[rev-vdW-DF2] ScCl3* + AlH2* -> AlH2Cl* + ScCl2* on Al/Sc-terminated Al3Sc (111) (remark: the saddle is only one stage's, and another may be higher; DFT didn't follow the whole path): length of the breaking Sc-Cl bond in the transition state = 2.62 Å, d(Cl–Al) at the transition state for the incipient bond = 2.94 Å, rigid-slab imaginary frequency at the first-order saddle point, given as a positive number = 83 1/cm, net atomic Bader charges summed over the adsorbate in the transition state = -0.52 e, ZPE correction to the forward barrier = 0.00 eV